1. GeSe glass, reaction Ge-Ge + HF → Ge-F + H-Ge of one molecule with one Ge-Ge bond, transition state, at a typical 2.5 Å Ge–Ge bond, attacked Ge bonded to 2 Se and 2 Ge, leaving Ge to 2 Se and 2 Ge at 92°, 99° and 144° to the bond: r2SCAN+rVV10 (remark: a learned potential made the glass) Bader effective charge of the Ge being attacked 0.83 e, Bader effective charge of the departing Ge atom 0.46 e, Bader charge on the F atom of the molecule -0.74 e, q_Bader(transferred H) 0.40 e